formula & symmetry & method & result \\
\hline
PaTlKI6 & #163 & r²SCAN+rVV10 & calculated minimum direct band gap 1.15 eV; bandgap calculated with spin–orbit coupling (SOC) 0.88 eV \\
CdMnIn4Se8 & P-4 & r²SCAN+rVV10 & In 5p electron count per atom (filled states) 1.6; Se 4p electron count per atom (filled states) 4.6; centre of gravity of the occupied Se 4p states with respect to the top of the valence band -2.13 eV \\
BiSnTi6 & #200 & r²SCAN & ħω_p (intraband, unscreened) 2.65 eV; energy of the lowest plasmon mode 16.66 eV; plasmonic figure of merit −ε′/ε″ at 633 nm 0.05; solar absorptance at zero transmittance 44 %; daylight transmittance of a 10 nm film 25 %; average interband dielectric loss factor ε″ over the 800–2500 nm band 36 \\
BeSrAs2 & #42 & r²SCAN & Sr 4d contribution to N(E_F) in states per eV per Sr atom 0.010; As 4s contribution to N(E_F) in states per eV per As atom 0.001; As 4p contribution to N(E_F) in states per eV per As atom 0.010 \\
IrCoY2 & #225 & r²SCAN & largest magnetic moment from the spin density integrated over an atomic sphere 1.53 μB \\
ZnAg2Sr3Ba3 & #38 & r²SCAN & average Bader charge of Ba 0.83 e; average Bader charge of Sr 1.09 e; average Bader charge of Ag -1.87 e; average Bader charge of Zn -2.01 e \\
Hf4ZnGa11 & P4mm & r²SCAN & mean atomic volume 16.6 Å³ per atom \\
Bi5Au3Ba2 & #72 & r²SCAN+rVV10 & mean atomic volume 30.8 Å³ per atom \\